First-principles data

Compound  Space group  Functional  Remark  Cell volume per atom [Å^3/atom]
orthorhombic Ni<sub>12</sub>Co<sub>5</sub>Fe  Cmmm  r2SCAN meta-GGA  -  11
Mn2PtPd  Pmmm  DFT (PBEsol)  not the ground state  14
tetragonal BaNa<sub>2</sub>SiSe<sub>4</sub>  I-42m  PET-OMat-S+D3(BJ) (machine-learned potential)  -  27
MgTaVO6  Cm  PET-OMAD-S (machine-learned potential)  -  12